At the DFT (r2SCAN) level, MgNa₂GeS₄ (space group I4̄) shows a Bader partial charge averaged over Na sites of 0.87 e, a Bader partial charge averaged over Mg sites of 1.67 e, a Bader partial charge averaged over Ge sites of 1.47 e and a Bader partial charge averaged over S sites of -1.22 e.
According to r²SCAN+rVV10, NpIBr6 (space group C2/m) has a Bader partial charge averaged over Np sites of 2.12 e, a Bader partial charge averaged over I sites of 0.25 e and a Bader partial charge averaged over Br sites of -0.40 e.